Calculated properties

Sn2Si2S2Te3Se3, sheet by PET-OMat-S (machine-learned potential) -> alloy formation energy referenced to the corresponding SnSiSSe3 and SnSiSTe3 sheets 8.958 meV per atom